* TlGaTeS (R3m): PBE+D3(BJ) cell volume per atom 28 Å^3/atom
* willemite-II Si3N4 (I-43d), C substituting for N, 1 in 16: PBEsol cell parameter a 6.481 Å, ⟨d⟩ from the doped site to its 3 NNs 1.822 Å, ΔV_atom/V_atom 1.192 %